With DFT-PBEsol, we obtain for TiRu$_3$O$_8$ (#71) a density of states within about 0.4 eV of the Fermi energy of 0.616 states/eV per atom.
With r2SCAN+D3(BJ), we obtain for a neutral vacant Al site (site 1 of 3) in TiAl$_3$O$_6$ (#146) (40-atom supercell) (remark: doubtful) a density of states within about 0.4 eV of the Fermi energy of 0.116 states/eV per atom and an electron spin polarization in an energy window around E$_F$ of 82.89 %.
Calculations on TiMoS$_3$Te (#156) with rev-vdW-DF2 (remark: doubtful) yield a density of states within about 0.4 eV of the Fermi energy of 0.484 states/eV per atom.
Calculations on a Se substitutional on S (site 3 of 4) in MoReS$_4$ (#2) (site fraction 1/16) with PBE+D3(BJ) (remark: doubtful: the cells may differ in a second way, such as a distortion that only some of them made, so their differences needn't come from the stated change) yield a density of states within about 0.4 eV of the Fermi energy of 0.384 states/eV per atom.
With DFT-r2SCAN, we obtain for a C substitutional on P in BaMn$_2$P$_2$ (#139) (site fraction 1/10) a density of states within about 0.4 eV of the Fermi energy of 0.533 states/eV per atom, an electron spin polarization in an energy window around E$_F$ of -30.36 %, a total spin moment per cell of 16.38 Bohr magnetons and a maximum spin magnetic moment on a single atom of 1.680 Bohr magnetons.
Calculations on a W substitutional on Co in C15 ZrCo$_2$ (#227) (site fraction 1/16) with DFT-r2SCAN yield a density of states within about 0.4 eV of the Fermi energy of 1.164 states/eV per atom.
With PBE+D3(BJ), we obtain for a neutral vacant S site in ZrSSe (#187) (24-atom supercell) a density of states within about 0.4 eV of the Fermi energy of 0.278 states/eV per atom.
With DFT (LDA), we obtain for an isolated sheet of TiSnSe$_4$ a density of states within about 0.4 eV of the Fermi energy of 0.310 states/eV per atom.
With DFT-PBEsol, we obtain for WN (#186) a density of states within about 0.4 eV of the Fermi energy of 0.654 states/eV per atom.
With LDA (VWN), we obtain for Hf$_2$Ti$_3$CN$_4$ (#166) a density of states within about 0.4 eV of the Fermi energy of 0.370 states/eV per atom.
Calculations on neutral interstitial C in α-Ta$_2$C (27-atom simulation cell, -1.5% equibiaxial strain parallel to (0001)) with DFT-r2SCAN yield a density of states within about 0.4 eV of the Fermi energy of 0.244 states/eV per atom.
Calculations on Sb substituting for As in rock-salt SnAs (Fm-3m) (3.7% Sb) with DFT-PBE (remark: doubtful) yield a density of states within about 0.4 eV of the Fermi energy of 0.470 states/eV per atom.